Relaxed structures from a DFT study of Ti on Si's site near the interface of SiO2 on Si3N4

They can include metastable forms and reference structures, such as a clean host or a free molecule. Learned potentials proposed many of the starting structures, and made any amorphous part.

A periodic cell (H11N81O75Si96Ti, charge -2, net moment 2 μB), relaxed in r2SCAN:
264
Lattice="11.3 0 0 0 11.3 0 0.0291 0.0511 25.4063" pbc="T T T"
O 8.476 8.924 0.058
O 6.347 10.191 0.13
O 9.058 5.912 0.344
N 1.875 6.564 0.316
Si 6.932 8.674 0.266
Si 3.236 9.786 0.29
O 10.563 10.638 0.322
N 10.756 7.905 0.431
Si 9.649 2.24 0.674
O 5.023 6 0.757
N 4.25 8.455 0.798
O 11.107 2.921 0.883
N 1.7 9.334 0.861
Si 1.16 1.963 0.991
Si 3.497 3.852 1.125
Si 6.117 4.852 1.06
N 3.81 11.2 1.065
N 8.344 3.113 1.273
Si 5.54 10.96 1.265
Si 10.066 6.634 1.391
O 2.567 2.552 1.479
N 6.291 1.092 1.592
N 5.095 3.564 1.687
N 9.278 0.873 1.846
N 6.669 8.019 1.849
Si 1.604 6.153 1.883
Si 10.652 11.145 1.898
N 11.265 5.529 1.966
Si 7.797 1.627 2.076
N 0.703 0.903 2.231
N 2.77 4.949 2.24
N 7.139 5.318 2.4
Si 5.069 8.476 2.366
Si 1.345 9.212 2.558
Si 5.53 2.226 2.681
Si 8.072 3.93 2.77
N 5.241 10.116 2.793
Si 7.435 6.951 2.939
N 9.194 7.11 2.89
H 10.308 9.059 2.942
N 11.015 9.782 2.855
Si 3.783 11.068 2.857
N 1.526 7.564 3.051
N 7.092 2.6 3.393
Si 11.043 4.63 3.408
H 3.646 6.968 3.467
N 2.42 10.217 3.488
N 4.318 1.319 3.587
N 0.947 3.444 3.698
N 9.542 3.868 3.695
N 4.45 7.537 3.682
Si 0.751 1.724 3.822
Si 2.466 4.261 3.764
H 9.748 1.824 4.069
N 10.516 1.316 4.475
Si 9.708 6.711 4.524
N 11.215 5.996 4.619
N 6.876 7.38 4.579
N 2.483 5.685 4.666
Si 1.394 6.927 4.68
N 1.998 1.162 4.901
N 3.49 3.545 4.949
Si 3.564 1.886 5.079
N 8.491 5.543 5.119
Si 5.288 7.227 5.147
Si 1.937 10.733 5.08
H 7.453 2.465 5.197
Si 9.094 4.002 5.422
N 0.377 10.418 5.665
Si 10.339 0.322 5.797
N 9.317 7.771 5.841
N 8.127 2.693 5.939
Si 3.346 4.998 5.915
Si 7.836 6.837 5.918
N 4.905 5.682 6.006
N 1.902 7.695 6.183
N 3.124 10.143 6.2
H 10.957 4.921 6.328
H 5.619 10.71 6.263
N 8.98 10.675 6.274
N 5.114 8.29 6.549
N 4.236 1.541 6.645
N 10.256 4.244 6.611
Si 3.397 8.528 6.778
Si 9.352 9.074 6.889
Si 4.368 11.126 6.891
N 10.788 0.838 7.341
N 2.31 5.161 7.33
Si 5.838 5.27 7.412
N 7.047 6.556 7.393
Si 0.416 10.633 7.374
Si 7.536 2.475 7.535
N 6.129 3.545 7.611
Si 1.863 6.786 7.709
N 7.752 9.155 7.75
Si 8.059 10.89 7.759
N 6.867 0.849 7.882
Si 6.373 8.14 7.851
N 10.816 9.275 7.937
Si 4.736 2.554 8.05
N 1.686 0.183 8.146
N 0.656 3.125 8.248
Si 10.32 3.753 8.211
N 3.205 7.676 8.3
Si 0.584 1.463 8.468
N 8.986 2.689 8.505
Si 2.012 4.048 8.599
N 4.314 10.798 8.603
N 4.946 5.537 8.832
N 3.342 3.104 8.861
N 0.619 6.948 8.915
Si 5.718 0.355 9.185
N 8.931 11.157 9.218
Si 0.298 8.605 9.294
Si 4.327 7.004 9.427
Si 2.693 10.935 9.404
N 10.259 4.848 9.536
N 5.646 8.136 9.462
Si 9.463 1.462 9.643
N 5.19 1.862 9.647
H 5.295 4.958 9.588
N 1.753 9.522 9.863
N 11.144 1.305 10.032
N 1.739 4.831 10.126
H 9.423 4.774 10.096
Si 0.273 5.734 10.163
N 6.483 10.638 10.29
Si 3.653 2.251 10.378
N 2.629 0.897 10.592
Si 8.062 11.176 10.684
Si 5.859 9.14 10.838
N 10.922 8.702 10.873
N 8.41 1.576 10.985
N 3.876 6.487 11.021
H 8.81 7.071 10.987
Si 2.939 5.002 11.324
Si 0.749 1.081 11.515
Si 1.179 9.277 11.462
N 3.689 3.461 11.684
Si 9.983 7.554 11.729
N 11.169 6.252 11.798
O 7.007 8.725 11.948
N 4.447 9.173 11.902
Si 3.745 7.635 12.3
N 0.935 10.73 12.275
N 8.643 10.763 12.268
N 2.027 8.027 12.401
Si 8.981 1.189 12.539
N 10.602 1.626 12.697
O 2.23 5.413 12.749
Si 1.146 6.615 12.902
O 5.583 4.694 12.986
Si 7.381 9.936 13.012
N 6.027 11.051 13.05
Si 4.457 3.517 13.267
N 9.589 8.148 13.298
Si 4.549 10.237 13.314
H 10.138 8.982 13.494
O 3.223 11.127 13.58
O 7.911 1.665 13.7
O 5.28 2.199 13.654
N 4.631 7.034 13.755
Si 1.638 10.79 13.807
Si 5.973 5.937 13.944
O 7.432 6.712 13.921
Si 6.41 1.128 13.988
Si 0.025 1.919 14.163
O 1.087 3.137 14.266
O 0.798 6.872 14.484
Si 8.392 7.924 14.506
O 3.524 3.751 14.629
O 0.856 0.6 14.657
O 1.436 9.449 14.683
N 7.528 9.415 14.66
N 4.801 9.524 14.9
Si 4.465 7.902 15.24
O 10.214 2.223 15.292
O 6.134 5.157 15.376
Si 1.47 8.028 15.427
O 6.325 0.5 15.502
Si 2.178 3.3 15.452
Si 6.234 10.158 15.639
O 2.988 7.626 15.812
O 9.109 7.74 15.948
O 2.363 1.879 16.285
O 5.558 7.395 16.362
O 1.508 4.374 16.533
Si 6.275 5.979 16.757
Si 10.208 1.999 16.872
O 10.446 5.744 16.855
O 0.762 8.218 16.866
O 8.693 1.6 17.2
Si 9.27 6.782 17.238
O 0.026 0.926 17.32
O 6.104 9.932 17.256
Si 1.637 0.875 17.393
O 7.778 6.123 17.353
Si 0.184 4.662 17.468
O 1.934 10.548 17.493
O 10.597 3.336 17.671
O 5.443 5.162 17.84
Si 1.18 9.215 18.091
O 4.618 2.781 18.355
Si 7.905 1.793 18.582
Si 5.785 10.748 18.625
O 6.777 0.689 18.706
O 7.197 3.251 18.675
O 9.643 7.502 18.659
O 11.068 9.687 18.739
O 4.333 0.148 18.79
O 2.211 1.538 18.767
Si 5.712 3.9 18.798
O 0.544 5.159 18.953
Si 3.779 1.636 19.148
O 2.035 8.322 19.178
Si 9.952 8.837 19.552
O 8.988 1.467 19.723
O 8.529 9.571 19.755
O 5.994 9.798 19.927
O 5.558 4.525 20.272
O 3.783 6.543 20.323
Si 2.445 7.462 20.52
Si 0.694 4.951 20.552
O 3.913 2.137 20.681
O 1.819 3.8 20.712
Si 7.335 9.796 20.846
O 1.269 6.42 21.021
O 10.576 8.738 21.06
Si 4.758 5.575 21.211
Si 8.877 0.965 21.259
O 10.626 4.463 21.326
O 7.582 11.283 21.495
Si 3.054 3.19 21.565
O 10.148 11.33 21.59
O 2.813 8.534 21.677
O 8.803 2.394 22.026
O 5.834 6.44 22.022
O 7.277 8.634 21.967
O 3.847 4.533 22.114
Si 10.8 9.963 22.145
O 1.071 10.311 22.366
Si 9.996 3.433 22.472
O 2.527 2.279 22.758
O 11.135 2.348 22.849
Si 6.853 7.352 22.901
Si 2.164 9.261 22.962
O 8.152 6.431 23.249
O 10.097 9.478 23.509
Si 1.219 2.644 23.634
O 9.349 4.239 23.727
O 1.129 4.238 23.829
O 1.25 8.192 23.771
O 3.834 6.87 23.856
O 3.204 9.903 24.038
Ti 2.503 5.519 24.146
Si 8.375 5.331 24.441
N 6.244 7.808 24.424
H 9.51 1.766 24.73
O 1.343 1.573 24.856
O 3.547 4.165 24.974
O 6.947 4.779 25.014
Si 4.748 7.256 25.1
Si 10.009 9.31 25.115
Si 1.119 8.022 25.386

A periodic cell (H11N81O75Si96Ti, charge -2), relaxed in r2SCAN:
264
Lattice="11.3 0 0 0 11.3 0 0.0291 0.0511 25.4063" pbc="T T T"
O 8.485 8.914 0.058
O 6.351 10.182 0.121
O 9.056 5.919 0.339
N 1.865 6.529 0.311
Si 6.94 8.669 0.264
Si 3.246 9.778 0.283
O 10.573 10.632 0.316
N 10.767 7.892 0.427
Si 9.653 2.246 0.665
O 5.03 5.985 0.747
N 4.249 8.439 0.794
O 11.113 2.933 0.869
N 1.711 9.315 0.854
Si 1.161 1.972 0.987
Si 6.137 4.848 1.058
N 3.816 11.194 1.051
Si 3.501 3.863 1.169
N 8.349 3.118 1.268
Si 5.546 10.957 1.256
Si 10.063 6.631 1.395
O 2.576 2.557 1.465
N 6.299 1.09 1.575
N 5.105 3.557 1.666
N 9.286 0.875 1.83
N 6.671 8.01 1.841
Si 1.595 6.15 1.906
Si 10.658 11.148 1.893
N 11.265 5.523 1.963
Si 7.804 1.628 2.065
N 0.71 0.905 2.217
N 2.77 4.957 2.258
N 7.145 5.315 2.399
Si 5.075 8.471 2.368
Si 1.351 9.211 2.557
Si 5.538 2.216 2.672
Si 8.08 3.927 2.774
N 11.023 9.781 2.844
N 5.247 10.115 2.78
Si 3.787 11.067 2.849
Si 7.44 6.95 2.945
N 9.199 7.111 2.886
N 1.532 7.56 3.047
H 10.313 9.065 2.953
N 7.095 2.595 3.381
Si 11.044 4.626 3.414
H 3.648 6.974 3.474
N 2.426 10.216 3.476
N 4.323 1.32 3.569
N 0.95 3.439 3.69
N 9.547 3.864 3.695
N 4.458 7.536 3.681
Si 0.757 1.717 3.823
Si 2.462 4.261 3.786
H 9.762 1.84 4.102
N 10.526 1.297 4.469
Si 9.714 6.712 4.528
N 11.222 5.996 4.61
N 6.883 7.383 4.575
N 2.486 5.685 4.674
Si 1.401 6.928 4.694
N 2.013 1.159 4.884
N 3.498 3.546 4.946
Si 3.576 1.885 5.076
N 8.496 5.545 5.111
Si 1.949 10.731 5.082
H 7.469 2.457 5.194
Si 5.296 7.231 5.154
Si 9.1 4.006 5.43
N 0.396 10.418 5.668
Si 10.358 0.319 5.812
N 9.328 7.771 5.837
N 8.148 2.685 5.929
Si 3.356 5 5.925
Si 7.845 6.843 5.919
N 4.913 5.686 6
N 1.909 7.695 6.185
N 3.141 10.14 6.184
H 5.637 10.722 6.16
H 10.96 4.931 6.348
N 9 10.667 6.273
N 5.125 8.296 6.547
N 4.258 1.537 6.621
N 10.262 4.247 6.616
Si 3.408 8.532 6.786
Si 4.41 11.117 6.849
Si 9.374 9.072 6.896
N 2.318 5.151 7.33
N 10.809 0.832 7.352
Si 5.851 5.267 7.408
N 7.054 6.557 7.388
Si 0.44 10.633 7.387
Si 7.546 2.465 7.526
N 6.143 3.547 7.573
Si 1.873 6.777 7.715
N 7.767 9.149 7.745
N 6.883 0.836 7.846
Si 8.077 10.886 7.758
Si 6.384 8.143 7.858
N 10.837 9.269 7.932
Si 4.752 2.555 8.033
N 1.702 0.181 8.173
N 0.665 3.111 8.247
Si 10.33 3.738 8.217
N 3.219 7.666 8.294
Si 0.587 1.451 8.512
N 8.987 2.683 8.5
N 4.361 10.767 8.544
Si 2.024 4.029 8.604
N 4.96 5.53 8.827
N 3.358 3.088 8.854
N 0.625 6.94 8.907
Si 5.731 0.35 9.158
N 8.929 11.155 9.226
Si 0.318 8.6 9.297
Si 4.338 6.994 9.429
Si 2.745 10.916 9.407
N 10.264 4.843 9.532
N 5.654 8.128 9.462
N 5.252 1.88 9.602
H 5.291 4.937 9.579
Si 9.452 1.466 9.658
N 1.77 9.508 9.867
N 11.122 1.319 10.059
N 1.747 4.829 10.116
H 9.428 4.771 10.093
Si 0.279 5.728 10.159
N 6.474 10.637 10.283
Si 3.711 2.219 10.371
N 2.827 0.814 10.591
Si 8.048 11.176 10.687
Si 5.849 9.143 10.837
N 10.918 8.701 10.858
N 8.373 1.579 10.98
N 3.877 6.482 11.017
H 8.807 7.066 10.977
Si 2.943 4.989 11.317
Si 1.162 9.305 11.465
Si 0.669 1.199 11.625
N 3.712 3.461 11.665
Si 9.981 7.555 11.716
N 11.168 6.252 11.789
O 6.994 8.729 11.95
N 4.436 9.165 11.898
Si 3.731 7.631 12.294
N 0.863 10.738 12.286
N 8.605 10.779 12.282
N 2.02 8.035 12.404
Si 8.904 1.209 12.555
N 10.503 1.666 12.74
O 2.228 5.414 12.737
Si 1.143 6.618 12.894
O 5.582 4.677 13.004
Si 7.348 9.941 13.015
N 5.99 11.05 13.056
Si 4.432 3.517 13.266
N 9.576 8.155 13.282
Si 4.51 10.234 13.308
H 10.112 9.002 13.462
O 3.184 11.111 13.587
O 7.835 1.692 13.707
O 5.209 2.184 13.687
N 4.621 7.026 13.754
Si 1.59 10.809 13.799
Si 5.964 5.931 13.946
O 7.424 6.708 13.92
Si 6.351 1.125 14.002
Si 11.3 1.951 14.168
O 1.034 3.191 14.306
O 0.78 6.873 14.476
Si 8.382 7.927 14.49
O 3.493 3.778 14.625
O 0.825 0.625 14.668
N 7.505 9.411 14.659
O 1.389 9.469 14.693
N 4.776 9.519 14.899
Si 4.442 7.897 15.234
O 10.195 2.247 15.316
O 6.125 5.164 15.388
Si 1.444 8.04 15.411
O 6.291 0.49 15.514
Si 2.157 3.327 15.458
Si 6.209 10.147 15.635
O 2.96 7.631 15.8
O 9.102 7.743 15.935
O 2.35 1.901 16.286
O 5.525 7.398 16.372
O 1.512 4.397 16.564
Si 6.26 5.992 16.76
Si 10.206 2.014 16.887
O 10.426 5.745 16.859
O 0.748 8.218 16.865
O 8.691 1.607 17.219
Si 9.256 6.793 17.227
O 11.318 0.935 17.337
O 6.093 9.923 17.259
Si 1.629 0.885 17.382
O 7.761 6.147 17.361
Si 0.175 4.676 17.474
O 1.929 10.557 17.487
O 10.601 3.344 17.702
O 5.443 5.169 17.855
Si 1.171 9.224 18.074
O 4.623 2.78 18.347
Si 7.902 1.79 18.595
Si 5.781 10.745 18.621
O 6.777 0.684 18.719
O 7.197 3.25 18.7
O 9.632 7.516 18.65
O 11.066 9.701 18.738
O 4.331 0.148 18.796
O 2.21 1.539 18.762
Si 5.712 3.899 18.796
O 0.53 5.198 18.959
Si 3.777 1.638 19.135
O 2.022 8.331 19.176
Si 9.947 8.848 19.539
O 8.985 1.465 19.741
O 8.531 9.589 19.758
O 5.989 9.799 19.932
O 5.547 4.516 20.278
O 3.786 6.553 20.301
Si 0.684 4.967 20.546
Si 2.445 7.468 20.503
O 3.907 2.154 20.668
O 1.798 3.801 20.707
Si 7.331 9.803 20.843
O 1.286 6.42 21.041
O 10.572 8.742 21.052
Si 4.753 5.585 21.193
Si 8.873 0.964 21.271
O 10.614 4.481 21.323
Si 3.048 3.208 21.542
O 7.579 11.282 21.512
O 10.147 11.336 21.62
O 2.826 8.529 21.673
O 8.802 2.396 22.04
O 5.821 6.447 22.021
O 7.28 8.636 21.962
O 3.821 4.562 22.106
Si 10.797 9.956 22.142
O 1.07 10.296 22.374
Si 9.987 3.447 22.462
O 2.544 2.304 22.755
O 11.144 2.384 22.849
Si 6.855 7.354 22.887
Si 2.171 9.252 22.953
O 8.15 6.431 23.239
O 10.111 9.452 23.51
Si 1.232 2.67 23.615
O 9.36 4.251 23.728
O 1.173 4.286 23.773
O 1.281 8.158 23.766
O 3.83 6.84 23.867
O 3.212 9.888 24.031
Ti 2.507 5.537 24.199
Si 8.379 5.337 24.435
N 6.246 7.806 24.415
H 9.518 1.774 24.719
O 1.36 1.612 24.843
O 3.49 4.237 25.012
O 6.951 4.778 25.004
Si 4.767 7.252 25.103
Si 10.018 9.303 25.115
Si 1.124 8.016 25.38

A periodic cell (H11N81O75Si96Ti, charge -1, net moment 1 μB), relaxed in r2SCAN:
264
Lattice="11.3 0 0 0 11.3 0 0.0291 0.0511 25.4063" pbc="T T T"
O 8.466 8.932 0.061
O 6.333 10.194 0.136
O 9.051 5.903 0.343
N 1.862 6.564 0.32
Si 6.922 8.679 0.266
Si 3.223 9.786 0.295
O 10.558 10.638 0.321
N 10.743 7.907 0.431
Si 9.636 2.238 0.668
O 5.014 6 0.756
N 4.238 8.454 0.799
O 11.094 2.918 0.886
N 1.688 9.332 0.869
Si 1.149 1.964 0.99
Si 3.484 3.852 1.13
Si 6.107 4.85 1.053
N 3.793 11.199 1.078
N 8.329 3.108 1.27
Si 5.524 10.958 1.272
Si 10.053 6.634 1.386
O 2.553 2.555 1.493
N 6.274 1.089 1.602
N 5.083 3.564 1.691
N 9.266 0.87 1.845
N 6.656 8.021 1.85
Si 1.59 6.151 1.885
Si 10.641 11.143 1.894
N 11.251 5.53 1.971
Si 7.783 1.623 2.073
N 0.692 0.901 2.233
N 2.759 4.952 2.249
N 7.126 5.317 2.397
Si 5.055 8.473 2.363
Si 1.329 9.21 2.56
Si 5.516 2.226 2.686
Si 8.057 3.928 2.762
N 5.226 10.112 2.803
Si 7.42 6.95 2.933
N 9.179 7.111 2.89
H 10.293 9.058 2.933
N 11 9.784 2.861
Si 3.769 11.063 2.865
N 1.509 7.563 3.058
N 7.081 2.599 3.395
Si 11.025 4.629 3.408
H 3.628 6.961 3.456
N 2.405 10.211 3.502
N 4.304 1.317 3.603
N 0.929 3.444 3.706
N 9.524 3.868 3.697
N 4.429 7.532 3.679
Si 0.735 1.724 3.816
Si 2.448 4.259 3.767
H 9.73 1.814 4.032
N 10.493 1.321 4.465
Si 9.688 6.713 4.521
N 11.194 5.996 4.628
N 6.854 7.378 4.581
N 2.459 5.681 4.677
Si 1.372 6.925 4.679
N 1.972 1.16 4.914
N 3.467 3.541 4.963
Si 3.54 1.882 5.085
N 8.473 5.545 5.12
Si 5.265 7.222 5.139
Si 1.912 10.731 5.081
H 7.422 2.476 5.18
Si 9.066 4.002 5.414
N 0.347 10.415 5.667
Si 10.305 0.318 5.771
N 9.292 7.773 5.845
N 8.081 2.705 5.938
Si 3.323 4.994 5.92
Si 7.812 6.835 5.915
N 4.881 5.679 6.013
N 1.879 7.693 6.191
N 3.085 10.147 6.234
H 10.927 4.924 6.313
N 8.94 10.685 6.266
H 5.568 10.685 6.405
N 10.229 4.249 6.609
N 5.085 8.282 6.55
N 4.19 1.542 6.676
Si 3.371 8.523 6.779
Si 9.313 9.081 6.88
Si 4.295 11.137 6.954
N 10.753 0.851 7.315
N 2.293 5.165 7.346
Si 5.807 5.275 7.417
N 7.025 6.553 7.397
Si 0.38 10.639 7.368
Si 7.489 2.49 7.527
N 6.082 3.545 7.64
Si 1.844 6.791 7.715
N 7.716 9.162 7.744
Si 8.003 10.896 7.74
Si 6.347 8.136 7.841
N 6.819 0.869 7.913
N 10.779 9.29 7.948
Si 4.693 2.552 8.075
N 1.65 0.204 8.151
Si 10.278 3.786 8.212
N 0.612 3.151 8.275
N 3.18 7.687 8.315
Si 0.551 1.49 8.409
N 8.945 2.716 8.495
Si 1.981 4.065 8.613
N 4.237 10.845 8.689
N 4.918 5.541 8.843
N 3.289 3.092 8.882
N 0.603 6.952 8.932
Si 5.684 0.372 9.228
N 8.896 11.169 9.189
Si 0.256 8.604 9.293
Si 4.309 7.014 9.431
Si 2.618 10.961 9.433
N 5.632 8.145 9.46
Si 9.42 1.47 9.585
N 10.24 4.855 9.559
H 5.299 4.985 9.6
N 5.119 1.861 9.707
N 1.712 9.543 9.873
N 11.104 1.274 9.976
H 9.37 4.864 10.072
N 1.724 4.831 10.153
Si 0.26 5.738 10.185
N 6.482 10.648 10.299
Si 3.587 2.294 10.413
N 2.435 0.988 10.674
Si 8.069 11.18 10.675
Si 5.878 9.137 10.836
N 10.91 8.683 10.887
N 8.451 1.582 10.984
N 3.876 6.493 11.033
H 8.801 7.045 11.034
Si 2.937 5.019 11.345
Si 0.664 0.865 11.376
Si 1.18 9.212 11.465
N 3.677 3.472 11.717
N 11.173 6.246 11.827
Si 9.979 7.536 11.761
O 7.048 8.737 11.931
N 4.475 9.175 11.909
N 8.713 10.756 12.239
Si 3.771 7.638 12.315
N 0.95 10.677 12.28
N 2.041 8.01 12.402
Si 9.089 1.172 12.496
N 10.79 1.6 12.608
O 2.237 5.408 12.777
Si 1.155 6.606 12.928
O 5.606 4.73 12.963
Si 7.443 9.935 13.004
N 6.093 11.062 13.035
Si 4.52 3.529 13.269
N 9.611 8.148 13.322
Si 4.612 10.246 13.31
H 10.183 8.963 13.525
O 3.265 11.131 13.526
O 5.405 2.235 13.605
O 8.045 1.639 13.68
N 4.653 7.052 13.764
Si 1.702 10.748 13.804
Si 5.998 5.955 13.947
O 7.454 6.733 13.928
Si 6.512 1.142 13.962
Si 0.114 1.89 14.15
O 1.185 3.091 14.22
O 0.833 6.872 14.509
Si 8.415 7.934 14.532
O 0.922 0.567 14.633
O 3.596 3.726 14.637
O 1.516 9.423 14.68
N 7.57 9.436 14.655
N 4.843 9.548 14.895
O 10.255 2.176 15.219
Si 4.51 7.922 15.253
O 6.155 5.159 15.367
O 6.397 0.527 15.476
Si 2.24 3.287 15.451
Si 1.52 8.014 15.458
Si 6.28 10.187 15.636
O 3.04 7.628 15.841
O 9.128 7.761 15.971
O 2.395 1.866 16.277
O 5.622 7.408 16.347
O 1.542 4.373 16.489
Si 10.228 1.994 16.82
O 10.498 5.771 16.835
Si 6.314 5.977 16.753
O 0.791 8.228 16.874
O 8.711 1.619 17.156
Si 9.306 6.782 17.247
O 6.126 9.956 17.242
O 0.05 0.932 17.278
O 7.823 6.101 17.336
Si 1.66 0.877 17.401
Si 0.219 4.667 17.437
O 1.951 10.553 17.501
O 10.615 3.349 17.576
O 5.468 5.175 17.833
Si 1.197 9.222 18.109
O 4.63 2.8 18.355
Si 7.931 1.806 18.553
Si 5.803 10.768 18.619
O 6.8 0.705 18.674
O 7.218 3.262 18.652
O 9.674 7.489 18.67
O 11.077 9.689 18.739
O 4.351 0.169 18.774
O 2.224 1.556 18.764
Si 5.733 3.911 18.796
O 0.572 5.121 18.933
Si 3.796 1.652 19.15
O 2.054 8.328 19.184
Si 9.966 8.834 19.56
O 9.018 1.468 19.687
O 8.537 9.555 19.747
O 6.006 9.811 19.912
O 5.581 4.535 20.268
O 3.791 6.54 20.324
Si 0.708 4.941 20.541
Si 2.455 7.459 20.525
O 3.929 2.139 20.684
O 1.837 3.798 20.712
Si 7.344 9.8 20.839
O 1.269 6.418 20.997
O 10.589 8.74 21.065
Si 8.893 0.972 21.229
Si 4.77 5.575 21.212
O 10.637 4.46 21.309
O 7.596 11.295 21.464
Si 3.067 3.189 21.571
O 10.159 11.334 21.57
O 2.811 8.529 21.686
O 8.811 2.402 21.99
O 5.837 6.449 22.023
O 7.273 8.648 21.967
O 3.865 4.529 22.114
Si 10.805 9.971 22.145
O 1.074 10.316 22.37
Si 9.998 3.437 22.459
O 2.529 2.279 22.76
O 11.132 2.349 22.846
Si 6.852 7.363 22.902
Si 2.161 9.262 22.967
O 8.152 6.444 23.253
O 10.089 9.491 23.506
Si 1.217 2.645 23.63
O 9.339 4.241 23.71
O 1.125 4.24 23.823
O 1.242 8.196 23.774
O 3.824 6.87 23.857
O 3.197 9.904 24.046
Ti 2.494 5.52 24.151
Si 8.369 5.331 24.433
N 6.235 7.814 24.424
H 9.5 1.764 24.724
O 1.339 1.578 24.857
O 3.533 4.162 24.98
O 6.94 4.779 25.009
Si 4.741 7.258 25.098
Si 9.999 9.314 25.11
Si 1.107 8.022 25.387
